Computed values

At the DFT-r2SCAN level, Al2HF5 (C2) shows a volumetric mass density of 2.991 g/cc, a mean NN distance of 1.766 Å, an a of 8.273 Å, a lattice constant b of 4.880 Å, a lattice constant c of 5.026 Å and a conventional unit cell angle β of 124.9 deg.
According to DFT-PBEsol, NbS (P$\bar{6}$m2) has a volumetric mass density of 6.839 g/cc, a mean NN distance of 2.501 Å, an a of 3.265 Å, a lattice constant c of 3.287 Å and an average distance from the S site to its 6 nearest neighbors of 2.501 Å. As measured, it has a = 3.32, c = 3.23 Å (WC type, S-poor, in equilibrium with Nb, X-ray powder diffraction).